First-principles data

## amorphous oxide of In and Zn in the atomic ratio 1:2, Zn atom (bonded to 4 O; 3.69 Å from the defect) at an O vacancy with one H 2.9 Å away (charge -1; as H on metal; the missing O was bonded to 4 Zn; the metals nearest to the vacant site are Zn at 1.5 Å, Zn at 1.6 Å, Zn at 1.8 Å, Zn at 2.3 Å and Zn at 3.2 Å)
LAK on r2SCAN geometries results
remark: such values missed their lab check; a learned potential made the glass; it may ionize in a larger cell; metals trap two of the electrons, and in HSE06 such forms are almost never as stable as charge +1
QCC C_Q for Zn-67: -20.8 MHz

## amorphous oxide of Ga and Zn in the atomic ratio 5:1, Ga atom (bonded to 4 O; 3.83 Å from the defect) at an O vacancy with one H 2.4 Å away (charge -1; as H on metal; the missing O was bonded to 3 Ga; the metals nearest to the vacant site are Ga at 1.5 Å, Ga at 1.7 Å, Ga at 2.1 Å, Ga at 3.1 Å and Zn at 3.4 Å)
r2SCAN meta-GGA results
remark: such values missed their lab check; a learned potential made the glass; metals trap two of the electrons
⁷¹Ga QCC (C_Q): -16.7 MHz
EFG asymmetry parameter η: 0.74